Computed values

oxygen on Ni(111) at -3.5% strain by the mean of r2SCAN and BEEF-vdW -> adsorption energy ΔE_O at θ = 1/4 ML -2.19 eV, change in surface work function upon adsorption of 1/4 ML 0.96 eV, energy of interchanging the first and second layers of the O-covered surface 0.00 eV per atom
Se dopant occupying Si site 4 in plane 2 of an amorphous Co₀.₅₀Si₀.₅₀ contact to Si (1 Co and 4 Si nearest neighbors, sample 2) by HSE06 with spin–orbit coupling -> E_seg relative to the bulk -1.70 eV, change in electron barrier height (ΔΦB,n) -0.660 eV
O* on strained Re(0001) (ε = +2%) by HSE06 (VASP) -> adsorption energy ΔE_O at θ = 1/4 ML -3.85 eV, adsorption energy of oxygen on increasing the coverage from 1/4 to 1/2 ML -3.77 eV, change in surface work function upon adsorption of 1/4 ML 0.10 eV
O/Pt(1 ML)/Ru(0001) (3 L O₂ dosed at 350 K) by kinetic Monte Carlo on the mean of r2SCAN and BEEF-vdW -> O coverage 0.00 ML
B for Si in plane 5 (site 4, with 4 Si as neighbours) at a contact of amorphous Ti0.33Si0.67 on Si, sample 4 by r2SCAN (our DFT code, unrelaxed) -> E_seg relative to the bulk -0.03 eV, change in electron barrier height (ΔΦB,n) 1.06 eV
oxygen on the (0001) face of cobalt after a 10-langmuir dose of O₂ at 300 K by kinetic Monte Carlo on r2SCAN (VASP) -> O coverage 0.24 ML
a (11-24) grain boundary in Ru with C in hole 1 and C in hole 3 by r2SCAN (CP2K, on a learned potential's structure, transmission mesh ang: 130) -> grain boundary specific resistivity 0.722 fΩ m²
tin dopant replacing silicon at site 1 of atomic plane 3 (coordinated by 4 Si) at the interface between silicon and amorphous Mo₀.₃₃Si₀.₆₇, sample 2 by r2SCAN (VASP, unrelaxed, k points: 2, spin orbit: False) -> E_seg relative to the bulk 0.13 eV, change in electron barrier height (ΔΦB,n) -0.006 eV